Calculated properties

According to SCAN+rVV10, the (100) surface of FeCuAl (P4/nmm) (4.4 Å film) has a calculated electronic band gap of 0.00 eV.
According to HSE06, the (10-10) surface of Ti2ZnAl3 (P63/mmc) (13.3 Å film) has a calculated electronic band gap of 0.00 eV.
At the HSE06 level, the (10-10) surface of Mn5Rh (P-62m) (11.3 Å film) shows a calculated electronic band gap of 0.00 eV.
According to HSE06, the Mg₃Ga (112̄0) surface (P6̄m2, no. 187) (6.4 Å film) has a calculated electronic band gap of 0.00 eV.
According to HISS, the (11-20) surface of Mg2SeTe (R-3m) (8.0 Å film) has a calculated electronic band gap of 2.27 eV.
At the r2SCAN level, Y2Te3 (Fddd) shows a calculated electronic band gap of 1.00 eV.
According to MN12-SX, HfZr₂S₆ (P3̄1m, no. 162) has a calculated electronic band gap of 1.88 eV.
At the HISS level, the (010) surface of InGaAl2N4 (C2/m) (6.0 Å film) shows a calculated electronic band gap of 1.15 eV.
According to r2SCAN+D3(BJ)-ATM, the indium sesquioxide (112̄0) surface (R3̄, no. 148) (5.5 Å film) has a calculated electronic band gap of 1.61 eV. When bulk In2O3 (Ia-3) is measured, the band gap is 2.6 eV.
According to MS-PBEl, a two-dimensional (2D) nanosheet of diindium pentatelluride(II) (3 layers) has a calculated electronic band gap of 0.93 eV.
At the HSE06 level, CaNi₂P₄ (Fddd, no. 70) shows a calculated electronic band gap of 0.00 eV.
At the r2SCAN level, SrCuSn2 (Cmcm) shows a calculated electronic band gap of 0.00 eV.
At the HSE06 level, the Ta₅Pt (010) surface (Cmmm, no. 65) (13.5 Å film) shows a calculated electronic band gap of 0.00 eV.
At the rev-vdW-DF2 level, ordered Ba₁.₅Ca₀.₅LaN₂ (Pm, no. 6) shows a calculated electronic band gap of 0.00 eV.
At the MS-B86bl level, LaRuZn (P-62m) shows a calculated electronic band gap of 0.00 eV.
According to HSE06, the IrZn₂Ge (0001) surface (P6₃/mmc, no. 194) (12.3 Å film) has a calculated electronic band gap of 0.00 eV.
At the r2SCAN level, the VNbO₄ (001) surface (I4₁/a, no. 88) (5.1 Å film) (remark: doubtful: the gap is so narrow that the bands may be crossed or inverted) shows a calculated electronic band gap of 0.10 eV.
According to HSE06, the Zr₄GeC₂S (112̄0) surface (P6̄m2, no. 187) (8.4 Å film) has a calculated electronic band gap of 0.00 eV.
According to PBEsol, the (100) surface of ScPt2Si2 (P4/nmm) (9.7 Å film) has a calculated electronic band gap of 0.00 eV.
According to HISS, the Pd₅Sn₂ (110) surface (Ibam, no. 72) (11.5 Å film) has a calculated electronic band gap of 0.00 eV.
At the HSE06 level, the (11-20) surface of KCuTe (P-6m2) (6.6 Å film) shows a calculated electronic band gap of 2.41 eV.
At the PBEsol level, the Zr₂Pd₄ZnAl (101̄0) surface (P3̄m1, no. 164) (11.1 Å film) shows a calculated electronic band gap of 0.00 eV.
At the HSE12 level, the MoSi2-type OsAl₂ (100) surface (9.5 Å film) shows a calculated electronic band gap of 0.00 eV.
At the HSE06 level, the (010) surface of ZrGeO4 (P21/c) (9.3 Å film) shows a calculated electronic band gap of 4.64 eV.